First-principles data

r2SCAN gives YHf3Al8 [R3m] a R(450 nm) of 59 %, a R(550 nm) of 62 %, a R(633 nm) of 59 % and a R(650 nm) of 59 %.
r2SCAN predicts that La2RuPt3Ge4 [P-4m2] has a first-neighbor distance r(Pt–Ge) of 2.52 Å, a first-neighbor distance r(Ru–Ge) of 2.52 Å and a first-neighbor distance r(La–Pt) of 3.28 Å.
r2SCAN gives Ti2WAu [P4/mmm] an interband ε_2 at 3 eV of 16 and an interband ε_2 at 5 eV of 10.
r²SCAN shifted to the HSE06 gap gives Sr4Ti3IrO12 [P4/m] a theoretical E_onset − E_g of 0.57 eV, a direct absorption onset at α = 10 μm⁻¹ of 2.16 eV, an optical absorption coefficient for vertical transitions at a wavelength of 589 nm of 0.13 per μm and an ideal solar cell efficiency η (thickness L = 0.5 μm, direct absorption) of 13.7 %.
r2SCAN gives NbVAs2 [Pnma] an occupation n_4d per Nb atom of 4.4, a normalized first moment of the occupied Nb 4d projected density of states about E_F of -2.74 eV, an occupation n_3d per V atom of 3.9, a normalized first moment of the occupied V 3d projected density of states about E_F of -1.76 eV, an occupation n_4s per As atom of 1.5 and a normalized first moment of the occupied As 4s projected density of states about E_F of -11.62 eV.
r2SCAN predicts that Ba4Sn2F [I4/mmm] has an atomic volume of 38.6 Å³ per atom.
r2SCAN predicts that Sr4MgTi3O12 [Im-3m] has a plasma energy ħω_p of 2.04 eV, a root mean square (RMS) electron velocity on the Fermi surface of 2.42 ×10⁵ m/s, a product of electrical resistivity ρ and carrier mean free path λ of 30.5 ×10⁻¹⁶ Ω m² and a transport spin polarization of -100 %.
r2SCAN gives Sc2SbSe [Pnma] a theoretical band gap of 0.00 eV.
HSE06 gives Ca3Mg2V3O12 [I4_1/acd] a largest unsigned sphere-projected magnetic moment among vanadium sites of 0.74 Bohr magnetons.
r2SCAN gives HfTiMnRh [F-43m] an average Hf Bader charge of 1.42 e, an average Ti Bader charge of 1.36 e, an average Mn Bader charge of -0.81 e and an average Rh Bader charge of -1.97 e.
r²SCAN+U+rVV10 predicts that Rb2NaVBr6 [Fm-3m] has an atomic volume of 30.7 Å³ per atom.
r2SCAN predicts that Ag2Zn2Al [C2/c] has a stiffness coefficient c46 of -6.5 GPa.
r2SCAN predicts that Ni8BAs2 [C2/m] has a density of states at the Fermi level of 0.46 per eV per atom.
r2SCAN gives Sc2NiAs [Amm2] a Re ε_r at 633 nm wavelength of 7.5 and an imaginary permittivity ε″ at 633 nm of 19.
HSE06 gives Li7NbN4 [P4_2/nmc] a theoretical smallest direct gap of 3.97 eV and a theoretical band-gap energy (incl. SOC) of 3.97 eV.
r2SCAN gives YPt3Si2 [C2/m] a maximum ρλ over the transport axes of 37.4 ×10⁻¹⁶ Ω m².
r²SCAN+U predicts that thortveitite-type Mn2V2O7 has a stiffness coefficient c44 of 53.3 GPa, a stiffness coefficient c55 of 42.7 GPa, a stiffness coefficient c66 of 35.0 GPa, a stiffness coefficient c15 of 14.8 GPa, a stiffness coefficient c25 of 15.2 GPa and a stiffness coefficient c35 of 4.0 GPa.
r²SCAN+U predicts that Co3Mn3Ti2O16 [Cm] has an occupation n_2p per O atom of 4.8 and a centre of gravity of the occupied O 2p states with respect to the top of the valence band of -2.77 eV.
r²SCAN with spin–orbit coupling predicts that SrGeF4 [P4/nmm] has a spin-orbit-induced spin splitting in the valence band of 0.00 meV, a spin-splitting parameter α of the valence band of 0.00 eV Å, a spin splitting of the conduction band of 0.00 meV and a conduction-band spin-splitting constant α of 0.00 eV Å.
r²SCAN shifted to the HSE06 gap with spin–orbit coupling predicts that C4H14I6N2Pb [P2_1/c] has a theoretical E_onset − E_g of 0.00 eV, a direct absorption onset at α = 10 μm⁻¹ of 2.76 eV, an optical absorption coefficient for vertical transitions at a wavelength of 589 nm of 1.5 per μm and an ideal solar cell efficiency η (thickness L = 0.5 μm, direct absorption) of 20.3 %.
r2SCAN gives SrLa2MgRh [P4/mmm] an interband ε_2 at 3 eV of 7.4 and an interband ε_2 at 5 eV of 5.3.
r²SCAN+U+rVV10 gives Co9FeO20 [P-1] a stiffness coefficient c44 of 10.9 GPa, a stiffness coefficient c55 of 11.7 GPa, a stiffness coefficient c66 of 124 GPa, a stiffness coefficient c14 of 0.0 GPa, a stiffness coefficient c15 of -5.7 GPa and a stiffness coefficient c16 of -2.0 GPa.
r2SCAN gives BaSr2Mg2In2 [R-3m] an interband ε_2 at 3 eV of 11 and an interband ε_2 at 5 eV of 2.9.
r2SCAN predicts that Dy [Im-3m] has a color coordinate L* of 73, a CIELAB a* of 1, a b* coordinate in CIELAB colour space of -4 and a chroma in the CIE L*a*b* colour space of 4.
r2SCAN predicts that NiRh4 [I4/m] (remark: metallic, and in good metals electrons carry most of the heat) has a Pugh's ratio B/G of 1.93, a longitudinal speed of sound of 6.08 km s⁻¹, a shear-wave speed c_s of 3.37 km s⁻¹, a mean sound velocity v_m of 3.75 km s⁻¹, a Debye temperature T_D of 472 K and a minimum lattice thermal conductivity of 1.3 W/m·K.
r2SCAN predicts that MnPt7Ge2Bi2 [I4/mmm] has a stiffness coefficient c11 of 189 GPa, a stiffness coefficient c12 of 120 GPa, a stiffness coefficient c13 of 93.0 GPa, a stiffness coefficient c33 of 205 GPa, a stiffness coefficient c44 of 31.3 GPa and a stiffness coefficient c66 of 84.5 GPa.
r²SCAN+U predicts that CaCoF5 [C2/m] has a Pugh's ratio B/G of 1.58, a longitudinal speed of sound of 5.20 km s⁻¹, a shear-wave speed c_s of 3.05 km s⁻¹, a mean sound velocity v_m of 3.38 km s⁻¹, a Debye temperature T_D of 412 K and a minimum lattice thermal conductivity of 1.1 W/m·K.
r²SCAN+U+rVV10 predicts that Rb3CaMn2Br9 [P-3m1] has an EFG tensor eigenvalue V_zz for Ca of -0.171 ×10²¹ V/m², an EFG asymmetry parameter η at the Ca site of 0.00, a magnitude of C_Q(Ca) of 0.168 MHz, a maximum calcium nuclear quadrupole resonance (NQR) frequency of 0.036 MHz, an EFG tensor eigenvalue V_zz for Mn of 0.086 ×10²¹ V/m² and an EFG asymmetry parameter η at the Mn site of 0.00.
r2SCAN predicts that Zn2Al [P-3m1] has a magnitude of C_Q(Al) of 1.42 MHz and a maximum aluminum nuclear quadrupole resonance (NQR) frequency of 0.427 MHz.
r²SCAN+U+rVV10 predicts that CrXeF6 [P2_1/c] has a stiffness coefficient c46 of 0.8 GPa.
r2SCAN gives HfFeGa5 [P4/mmm] a ⟨V_Bader⟩(Hf) of 14.6 Å3, a ⟨V_Bader⟩(Fe) of 12.9 Å3 and a ⟨V_Bader⟩(Ga) of 16.8 Å3.
r²SCAN+rVV10 gives CsRbTl2Te2 [P-3m1] a CBM effective mass of 0.41 m_0.